Simulation summary

crystal, space group, method, remark, alloy formation enthalpy from the P-3m1 parent compounds HfSe2 and TiSe2 [meV per atom]
ordered Hf0.25Ti0.75Se2, P-3m1, N12, doubtful: it includes the strain energy of another functional's geometry, 14.37